First-principles data

## tetragonal BaPb3Ti4O12 in I4mm
DFT (PBE) results
ΔEf: -2.53 eV/atom

## orthorhombic lithium gallium sulfide in Pmn2_1, (100) facet, 13.3 Å thick
DFT-LDA results
ionization potential: 6.10 eV

## monoclinic HfSnO4 in P2/c, (001) facet, 7.9 Å thick
PBE+rVV10L results
ionization potential: 5.97 eV

## tetragonal WGeSi in I4mm, (110) facet, 6.9 Å thick
PET-OMat-S (machine-learned potential) results
surface energy: 1.74 J/m^2

## orthorhombic SiGe in Pmma, (001) facet, slab thickness 22.4 Å, H-passivated
vdW-DF2 results
theoretical band gap: 0.71 eV
experiment: Si0.5Ge0.5 (alloy, amorphous): optical gap 1.45 eV (film, hydrogenated a-Si,Ge:H, about 50 at.% Ge, glow discharge, Tauc plot)

## cubic Al4As3P in P-43m
DFT (PBEsol) results
remark: doubtful
low-frequency dielectric constant: 11.3

## Cu2WS4, As substituting for S in a sheet, 25% As
MS2 results
remark: doubtful
E_vac − EF: 5.69 eV

## Bi3SbSe3Te3, substitutional As on the Se site (next to 3 Bi) in a sheet, site fraction 1/6
DFT (PBE) results
remark: doubtful: the moment doesn't fit the electron count, so bands are partly filled on this k-mesh
total magnetic moment per cell: 0.776 μ_B
maximum site-projected spin moment: 0.103 μ_B